Simulation summary

At the r2SCAN+rVV10 level, gadolinium scandate (001) [Pnma] on copper indium sulfide (110) [I-42d], lattice match 2 shows a work of interfacial separation of 1.12 J/m2, a minimum atom–atom distance between film and substrate of 2.09 Å and a potential step due to the interface dipole of -0.842 eV. At the r2SCAN+rVV10 with HSE06 band edges level, P4/nmm CaHBr(001) on Fm-3m K2Pt(110), fit 2 shows a barrier height for holes going from CaHBr to K2Pt of -3.59 eV and a barrier height for electrons going from K2Pt to CaHBr of -0.260 eV. According to r2SCAN+rVV10, calcium molybdate (001) [I4_1/a] on silicon(100) [Fd-3m] has a work of interfacial separation of 1.47 J/m2, a minimum atom–atom distance between film and substrate of 1.65 Å and a potential step due to the interface dipole of -0.286 eV. According to r2SCAN+rVV10, lead(100) [Fm-3m] on SrN6(113) [Fddd], lattice match 2 has a minimum atom–atom distance between film and substrate of 2.78 Å and a potential step due to the interface dipole of 0.328 eV. According to r2SCAN+rVV10, lanthanum disilicate (011) [P2_1/c] on SiGe(110) [F-43m] has a work of interfacial separation of 0.773 J/m2, a minimum atom–atom distance between film and substrate of 1.70 Å and a potential step due to the interface dipole of -2.27 eV. At the r2SCAN+rVV10 with HSE06 band edges level, the niobium(110)/lanthanum oxybromide (001) (matlockite structure) interface shows an n-type Schottky barrier of 1.15 eV. According to r2SCAN+rVV10 with HSE06 band edges, Fd-3m Gd2Ti2O7(100) on F-43m LiZnN(100) (remark: 4f levels left out) has a barrier height for holes going from Gd2Ti2O7 to LiZnN of -2.55 eV and a barrier height for electrons going from LiZnN to Gd2Ti2O7 of 0.0412 eV. According to r2SCAN+rVV10, Pm-3m YZn(110) on P63/mcm Y5Si3(10-10), fit 2 has a work of interfacial separation of 2.43 J/m2, a minimum atom–atom distance between film and substrate of 2.66 Å and an interfacial contact potential of 0.738 eV.